DFT results

monoclinic SrAl₄O₇ (strontium dialuminate) in C2/c
functional: DFT (r2SCAN)
remark: the crystal is unstable
exothermicity of the reaction with ice: 0.49 eV per molecule

HgIn4As4Se in R3m
functional: HSE06 with spin-orbit coupling where it matters, over all directions
conduction-band effective mass: 0.03 m_e

monoclinic Li₅TaO₅ in C2/m, temperature: 300, mass of: Ta, mass: 92.9
functional: Boltzmann equation in r2SCAN, with Ta's mass set to 92.9
directionally averaged κL at 300 K from the r2SCAN phonon BTE with one element's mass altered: 5.35 W/mK
lattice thermal conductivity along the most conductive direction at 300 K (BTE, r2SCAN, atomic mass of one element changed): 7.50 W/mK
smallest principal component of the lattice thermal conductivity tensor at 300 K from the Boltzmann transport equation with r²SCAN and a modified mass for one element: 4.13 W/mK
lattice thermal conductivity anisotropy κ_max/κ_min at 300 K with one element's mass changed (BTE, r2SCAN): 1.81
direction-averaged κL at 300 K without isotope scattering (r2SCAN phonon BTE, modified atomic mass for one element): 5.39 W/mK
mean relative phonon linewidth at 300 K (BTE, r2SCAN, one element's mass changed): 4.53 %

BaFe2O4 in Cmc21
functional: Boltzmann equation in r2SCAN+U
coherence fraction κC/κL at 300 K (r2SCAN+U, BTE): 14.96 %
average frequency-normalised phonon broadening at 300 K from r2SCAN+U Boltzmann transport calculations: 2.60 %

monoclinic CaV₃O₈ in C2/m
functional: r2SCAN+U, with HSE06's ε∞
static dielectric constant κ: 19.1

rhombohedral Fe₃O₂(O₂)₃ in R-3
functional: r2SCAN+U
volume per atom: 10.8 A^3/atom

monoclinic Ba₃Cu₄Sb₄ in C2/m
functional: DFT (r2SCAN)
Allen-Dynes logarithmic average frequency ωln calculated with the r2SCAN functional: 6.6 meV
electron–phonon coupling constant times mean square phonon energy in r2SCAN: 26 meV²

monoclinic Sc₂Sn₂O₇(010) surface in P2₁/c
functional: DFT (r2SCAN)
γ_surf: 1.25 J/m2

SrIr3B2 in P6/mmm
functional: DFT (r2SCAN)
bulk modulus K: 235 GPa

BeHgSn2As4 in I-42m, temperature: 300
functional: DFT-PBEsol
remark: without scattering by electrons
largest eigenvalue of the κl tensor at 300 K (Peierls–Boltzmann equation, DFT-PBEsol): 6.63 W/mK
PBEsol-BTE mean phonon thermal conductivity at 300 K neglecting phonon-isotope scattering: 6.18 W/mK
κ_lat (a axis, 300 K, PBEsol BTE): 6.63 W/mK
PBEsol phonon thermal conductivity in the b direction at 300 K from Boltzmann transport theory: 6.63 W/mK
PBEsol phonon thermal conductivity in the c direction at 300 K from the Boltzmann transport equation: 4.86 W/mK

orthorhombic Mg₅Ga₂ (pentamagnesium digallide) in Ibam
functional: DFT (LDA)
rigidity modulus: 27 GPa
E: 69 GPa

zinc-blende cadmium sulfide
functional: r2SCAN+rVV10
remark: or more
closest approach in energy of the next band to the lowest conduction band in the vicinity of the CBM: 5.00 eV
splitting between the lowest and next conduction bands at the conduction band minimum: 5.00 eV

tetragonal Sr₂CuN₂ in I4/mmm
functional: DFT (r2SCAN)
formation enthalpy: -0.56 eV atom⁻¹

rhombohedral Hg₃In₂Se₆ in R3
functional: hybrid DFT (HSE06)
computed direct gap Eg^dir: 0.95 eV

monoclinic MgCd₂Te₃(13-3) surface in Cc
functional: r2SCAN+rVV10
γ_surf: 0.41 J/m2

La3ZnN in Pnma
functional: DFT (r2SCAN)
phonon-limited resistivity at 300 K along the most conductive direction (r2SCAN, with any spin-orbit correction): 121.23 uOhm cm

cubic PdGa₂ in Fm-3m, temperature: 300, mass of: Ga, mass: 114.8
functional: Boltzmann equation in r2SCAN, with Ga's mass set to 114.8
mean relative phonon linewidth at 300 K (BTE, r2SCAN, one element's mass changed): 4.91 %
relative coherence contribution to the lattice thermal conductivity at 300 K (BTE, r2SCAN, one element's mass changed): 7.25 %
four-phonon scattering fraction for heat-carrying modes at 300 K from the Boltzmann transport equation with r2SCAN and an altered atomic mass for one element: 22.3 %
κ-weighted median phonon MFP at 300 K with mass substitution on one element (Boltzmann transport, r2SCAN meta-GGA): 4.0 nm

cubic antiperovskite Ca₃PN(310) surface
functional: r2SCAN+rVV10
γ_surf: 1.14 J/m2

monoclinic NiTeO₄(10-1) surface in P2₁/c
functional: DFT (r2SCAN)
γ_surf: 1.13 J/m2

rhombohedral MgNi₄O₈ in R-3m, temperature: 300, mass of: O, mass: 32.0
functional: Boltzmann equation in r2SCAN+U, with O's mass set to 32
remark: without scattering by spins
r2SCAN+U phonon thermal conductivity in the b direction at 300 K from the Boltzmann transport equation with one element's atomic mass changed: 32.21 W/mK
lattice thermal conductivity along the c axis at 300 K (BTE, r2SCAN+U, one element's mass altered): 7.03 W/mK

orthorhombic NaAg₃O₂ in Ibam
functional: a photodiode's simulation (drift-diffusion, with HSE06's gap and AMSET on r2SCAN's bands)
photodiode 3 dB bandwidth: 1.13 GHz
bandwidth-efficiency product (BEP): 1.13 GHz
saturation photocurrent per unit area: 46.5 A/cm²
quantum efficiency under 355 nm illumination: 100 %

tetragonal AgInSiS₄ in I-4
functional: r2SCAN+rVV10
calculated density: 3.81 g/cm^3
energy above the convex hull of competing phases: 8 meV/atom
E_coh per atom: 3.93 eV atom⁻¹

orthorhombic Y₂ZrO₅ in Cmcm
functional: DD-r2SCANH with spin-orbit coupling
computed band gap Eg: 7.01 eV

monoclinic K₂Cd₃SnP₄ in Cm
functional: HSEsol
formation enthalpy: -0.31 eV atom⁻¹

Ti4MoRe5 in P4/mmm, (102) surface
functional: DFT (r2SCAN)
γ_surf: 3.31 J/m2

tetragonal Ba₇In₃O₂ in I4/mmm, wavelength: 555, thickness: 200
functional: r2SCAN+rVV10, from the optical spectrum
ħω_p (Drude): 1.69 eV

orthorhombic GaCl₂ (gallium dichloride) in Pnna
functional: HSE06+D3
computed band gap Eg: 4.81 eV

Pb4SnTeS4 in R3m
functional: r2SCAN+rVV10
bulk modulus K: 55 GPa

La3ZnO in Imma
functional: r2SCAN+rVV10
volume per atom: 24.9 A^3/atom

monoclinic Zn₅In₂Te₈ in C2
functional: r2SCAN+rVV10
volume per atom: 30.6 A^3/atom

orthorhombic Ba₃InO in Imma
functional: DFT (r2SCAN)
magnetic moment per atom: 0.16 μ_B/atom

orthorhombic BaFeN₂ in Cmce
functional: DFT (r2SCAN)
computed band gap Eg: 0.49 eV